Pd2Si (space group P-62m, #189), Fe2P structure, sheared on the (01-10) plane in the [0001] direction, all other stresses zero by r²SCAN (remark: past the first instability in r2SCAN) → length of the most stretched Pd–Pd bond at 10.5% shear strain 2.990 Å, length of the most stretched Pd–Pd bond at 14% shear strain 3.074 Å, length of the most stretched Pd–Pd bond at 15.8% shear strain 3.147 Å, length of the most stretched Pd–Pd bond at 16.7% shear strain 3.195 Å, length of the most stretched Pd–Pd bond at 17.5% shear strain 3.242 Å, length of the most stretched Pd–Pd bond at 17.9% shear strain 3.374 Å